{"compound": "LaIr2Be2", "space_group": "I4/mmm", "method": "r2SCAN meta-GGA", "formation energy per atom [eV per atom]": -0.5}
{"compound": "Au3In3P4", "space_group": "R3m", "method": "r²SCAN+rVV10", "mean atomic volume [Å³/atom]": 23}
{"compound": "TlYBr₄", "space_group": "P2/c, #13", "method": "HSE06 hybrid DFT", "calculated Eg (direct) [eV]": 4.59}
{"compound": "Cs₃Co₂Fe₂O₈", "space_group": "P1, #1", "method": "r²SCAN+U", "largest atomic magnetic moment [μ_B]": 3.56, "magnetic polarization J [T]": 0.04, "ferromagnetic stabilization energy relative to the lowest competing magnetic order [meV per magnetic atom]": -473}
{"compound": "GdIr₃", "space_group": "R3̄m, #166", "method": "r2SCAN meta-GGA", "mean atomic volume [Å³/atom]": 18}
{"compound": "LuHf₂TaO₈", "space_group": "P1, #1", "method": "r2SCAN meta-GGA", "calculated energy gap [eV]": 4.1}
{"compound": "LiOH", "space_group": "P4mm, #99", "method": "r²SCAN+rVV10", "magnetic moment per atom [μB per atom]": 0.0}
{"compound": "Ba₂CoO₄", "space_group": "P2₁/c, #14", "method": "PBE0", "magnetic moment per atom [μB per atom]": 0.0}